Task: estimate the HSE06 hybrid DFT result for Mn on Ga's site next to Si on Ga's site in wurtzite GaN in P63mc (charge 0, spin 5/2, about Cs symmetry, nucleus: N with 3 Ga at 1.90 to 1.91 Å and 1 Mn at 2.07 Å, 2.07 Å from the atom with the most spin, mean of 2 alike).
Answer: isotropic part of the nitrogen-14 hyperfine tensor 1.20 MHz, nitrogen-14 anisotropic hyperfine parameter (A∥ − a)/2 0.34 MHz, ¹⁴N quadrupole coupling constant e²qQ/h -1.54 MHz, EFG asymmetry parameter η 0.16, Voronoi atomic spin population ρ 0.065 electrons and net s-electron spin within the atom's projector augmented-wave sphere 0.002 electrons

Task: estimate the PBEsol on HSE06 geometries result for the Ga_Al-N_i associate in AlN (aluminum nitride) (charge +2, spin 1/2, about C1 symmetry, nucleus: N with 1 N at 1.18 Å and 1 Al at 1.94 Å, part of the defect and with the most spin).
Answer: isotropic part of the nitrogen-14 hyperfine tensor 11.1 MHz, nitrogen-14 anisotropic hyperfine parameter (A∥ − a)/2 28.6 MHz, ¹⁴N quadrupole coupling constant e²qQ/h 4.59 MHz and Voronoi atomic spin population ρ 0.519 electrons